Calculated properties

formula	symmetry	theory	result
UCs2I4Cl2	C2/m, #12	r2SCAN+U	electrons per atom (filled shells, Cs 5p) 6.0; band centre from the valence band top (filled shells, Cs 5p) -7.60 eV; electrons per atom (filled shells, U 6d) 2.3; electrons per atom (filled shells, U 5f) 2.8; band centre from the valence band top (filled shells, U 5f) -0.84 eV; electrons per atom (filled shells, I 5p) 5.4
Mg4TaNb3N8	R-3m	r2SCAN	colour CIELAB (L*) 50; colour CIELAB (a*) -2; colour CIELAB (b*) -22; colour CIELAB (C*) 22